{"formula": "non-crystalline InGaZnO4", "case": "O atom (bonded to 1 In, 1 Ga and 2 Zn; 2.72 Å from the defect) at an O vacancy (charge 0; the missing O was bonded to 1 In and 3 Zn; nearest metals In at 1.6 Å, Zn at 1.8 Å, Zn at 2.2 Å, Zn at 2.6 Å and In at 3.2 Å)", "xc": "LAK on r2SCAN geometries", "remark": "such values missed their lab check; a learned potential made the glass", "nuclear quadrupole coupling constant C_Q of ¹⁷O [MHz]": 1.68}